Calculations on the neutral point defect $\mathrm{Au_{i}}$ in rubidium lanthanum gold oxide RbLaAu$_4$O$_8$ (I$\bar{4}$) (28 atoms per supercell) with LDA (remark: doubtful) yield a net spin moment of the cell of 0.006 μB and a largest spin moment on one atom of 0.001 μB.
Calculations on a neutral As vacancy in Al2PAs (Cm) (under -3.6% of biaxial strain in the (11-20) plane ({110} on the underlying cubic axes), 36-atom cell) with GGA-PBEsol (remark: doubtful) yield a net spin moment of the cell of 0.060 μB and a largest spin moment on one atom of 0.004 μB.
Calculations on the point defect $\mathrm{Ag_{Zn}}$ (site 3 of 3) in magnesium zinc oxide Mg$_2$Zn$_3$O$_5$ (Cm) (substituted fraction x = 1/9) with LDA yield a net spin moment of the cell of 0.999 μB and a largest spin moment on one atom of 0.286 μB.
With rev-vdW-DF2, we obtain for the point defect $\mathrm{P_{Te}}$ in MoWSe$_3$Te (P3m1) (substituted fraction x = 1/4) (remark: doubtful: the moment doesn't fit the electron count, so bands are partly filled on this k-mesh) a net spin moment of the cell of 0.628 μB and a largest spin moment on one atom of 0.095 μB.
Calculations on As substituting for Se in rock-salt SrSe (Fm-3m) (1 in 16) with LDA yield a net spin moment of the cell of 0.994 μB and a largest spin moment on one atom of 0.402 μB.
With PBE+D4, we obtain for the point defect $\mathrm{Zn_{Ga}}$ in indium gallium selenide InGaSe$_2$ (P$\bar{3}$m1) (doped at 1 in 8, biaxially strained by -1.2% in the (0001) plane) (remark: doubtful: the moment doesn't fit the electron count, so bands are partly filled on this k-mesh) a net spin moment of the cell of 0.555 μB and a largest spin moment on one atom of 0.069 μB.
Calculations on the neutral point defect $\mathrm{Ba_{i}}$ in Ba$_4$KSb$_3$O (I4/mcm) (36 atoms per supercell) with r²SCAN yield a net spin moment of the cell of 2 μB and a largest spin moment on one atom of 0.095 μB.
With GGA-PBEsol, we obtain for Ti substituting for Al (site 1 of 2) in InGaAl2Se6 (P1) (25% Ti) a net spin moment of the cell of 1 μB and a largest spin moment on one atom of 0.626 μB.
Calculations on the neutral point defect $\mathrm{V_{P}}$ (site 3 of 4) in B$_2$Al$_3$P$_4$As (R3m) (40 atoms per supercell) with LDA (remark: doubtful: the moment doesn't fit the electron count, so bands are partly filled on this k-mesh) yield a net spin moment of the cell of 0.778 μB and a largest spin moment on one atom of 0.388 μB.
With r2SCAN+D3(BJ), we obtain for a neutral Ga vacancy in InGaN2 (R3m) (28-atom cell) a net spin moment of the cell of 3 μB and a largest spin moment on one atom of 0.260 μB.
Calculations on the neutral point defect $\mathrm{F_{i}}$ in gallium aluminum oxide GaAlO$_3$ (R32) (40 atoms per supercell) with LAK yield a net spin moment of the cell of 1 μB and a largest spin moment on one atom of 0.244 μB.
Calculations on the neutral point defect $\mathrm{V_{Zn}}$ (3-fold site) in Zn$_2$NCl (P3m1) (+2% biaxial strain in the (0001) plane of the ordered structure, 36-atom supercell) with LDA yield a net spin moment of the cell of 1.996 μB and a largest spin moment on one atom of 0.518 μB.
Calculations on the neutral point defect $\mathrm{V_{As}}$ (site 5 of 8) in aluminum gallium arsenide Al$_3$Ga$_5$As$_8$ (P1) (32 atoms per supercell) with GGA-PBE (remark: doubtful) yield a net spin moment of the cell of 0.444 μB and a largest spin moment on one atom of 0.044 μB.
With PW91, we obtain for the point defect $\mathrm{O_{N}}$ (next to 3 Ge) in Ge$_3$Si$_3$N$_8$ (P$\bar{6}$) (6.25% O-doped) (remark: doubtful) a net spin moment of the cell of 0.332 μB and a largest spin moment on one atom of 0.040 μB.
With GGA-PBE, we obtain for the neutral point defect $\mathrm{S_{Co}}$ in CoSbS (P2$_1$3) (24 atoms per supercell) (remark: doubtful: the moment doesn't fit the electron count, so bands are partly filled on this k-mesh) a net spin moment of the cell of 0.774 μB and a largest spin moment on one atom of 0.121 μB.
Calculations on the point defect $\mathrm{C_{N}}$ (next to 3 Si) in Zr$_3$Si$_3$N$_8$ (R3) (substituted fraction x = 1/16) with GGA-PBE yield a net spin moment of the cell of 1 μB and a largest spin moment on one atom of 0.392 μB.
With GGA-PBE, we obtain for a neutral Al interstitial in GaAl5N6 (Cm) (36-atom cell) a net spin moment of the cell of 1 μB and a largest spin moment on one atom of 0.161 μB.
Calculations on the point defect $\mathrm{Sb_{S}}$ in CsCNS (Pnma) (25% Sb-doped) with r2SCAN+D3(BJ)-ATM yield a net spin moment of the cell of 1 μB and a largest spin moment on one atom of 0.104 μB.
Calculations on the point defect $\mathrm{Pb_{Ga}}$ in Ga$_2$S$_2$Te (I4$_1$md) (substituted fraction x = 1/12) with GGA-PBE yield a net spin moment of the cell of 1 μB and a largest spin moment on one atom of 0.177 μB.
Calculations on the neutral point defect $\mathrm{V_{Al}}$ (next to 3 As and 1 Sb) in Al$_3$GaAs$_2$SbP (Pm) (32 atoms per supercell) with GGA-PBEsol (remark: doubtful) yield a net spin moment of the cell of 0.003 μB and a largest spin moment on one atom of 0.000 μB.
Calculations on the point defect $\mathrm{I_{S}}$ (site 3 of 8) in zirconium tin sulfide ZrSnS$_4$ (P3m1) (substituted fraction x = 1/24) with PBE+D3(BJ) (remark: doubtful) yield a net spin moment of the cell of 0.485 μB and a largest spin moment on one atom of 0.034 μB.
Calculations on Ge substituting for Al (site 3 of 3) in Al3GaO6 (Cm) (1 in 12) with GGA-PBE yield a net spin moment of the cell of 0.926 μB and a largest spin moment on one atom of 0.147 μB.
With r²SCAN, we obtain for a neutral Hf interstitial in SrHfSb2Te2 (Pmm2) (under -0.75% of biaxial strain in the (100) plane (on the ordered crystal's own axes), 24-atom cell) (remark: doubtful: the moment doesn't fit the electron count, so bands are partly filled on this k-mesh) a net spin moment of the cell of 0.815 μB and a largest spin moment on one atom of 0.136 μB.
With GGA-PBEsol, we obtain for a vanadium dopant on a Sc site in rock-salt ScN (Fm$\bar{3}$m) (substituted fraction x = 1/16) a net spin moment of the cell of 0.344 μB and a largest spin moment on one atom of 0.286 μB.
Calculations on the neutral point defect $\mathrm{N_{i}}$ in Hf$_2$N$_2$S (Immm) (25 atoms per supercell) with r²SCAN yield a net spin moment of the cell of 1 μB and a largest spin moment on one atom of 0.322 μB.
Calculations on N substituting for O (site 2 of 2) in CrAlO2Cl2 (Pmm2) (25% N) with PBE+D3(BJ) yield a net spin moment of the cell of 5 μB and a largest spin moment on one atom of 2.396 μB.
With LDA, we obtain for a neutral Ga-on-S antisite in Ga4TeSe2S (P3m1) (32-atom cell) (remark: doubtful) a net spin moment of the cell of 0.496 μB and a largest spin moment on one atom of 0.100 μB.
With LDA, we obtain for the point defect $\mathrm{I_{S}}$ (next to 3 Mo) in MoW$_3$S$_2$Se$_6$ (P3m1) (substituted fraction x = 1/6) (remark: doubtful) a net spin moment of the cell of 0.254 μB and a largest spin moment on one atom of 0.050 μB.
Calculations on Ca substituting for Sc (site 2 of 2) in Sc4InN5 (R-3m) (25% Ca) with GGA-PBE (remark: doubtful) yield a net spin moment of the cell of 0.480 μB and a largest spin moment on one atom of 0.251 μB.
Calculations on the point defect $\mathrm{Cl_{Se}}$ (next to 3 Ga) in GaIn$_3$Te$_2$Se$_2$ (P3m1) (substituted fraction x = 1/8) with LDA (remark: doubtful: the moment doesn't fit the electron count, so bands are partly filled on this k-mesh) yield a net spin moment of the cell of 0.554 μB and a largest spin moment on one atom of 0.084 μB.
With GGA-PBE, we obtain for the neutral point defect $\mathrm{V_{Al}}$ (site 3 of 5) in Al$_5$P$_4$As (R3m) (30 atoms per supercell) (remark: doubtful: the moment doesn't fit the electron count, so bands are partly filled on this k-mesh) a net spin moment of the cell of 1.667 μB and a largest spin moment on one atom of 0.210 μB.
Calculations on the point defect $\mathrm{Ge_{Al}}$ (site 1 of 2) in defect chalcopyrite Al$_2$ZnSe$_4$ (substituted fraction x = 1/10) with WC yield a net spin moment of the cell of 0.955 μB and a largest spin moment on one atom of 0.115 μB.